DFT results

Compound & Symmetry & Method & Volume [Å³/atom] \\
\hline
rubidium copper sulfide (RbCu$_4$S$_3$) & P4/mmm & r2SCAN & 17.9 \\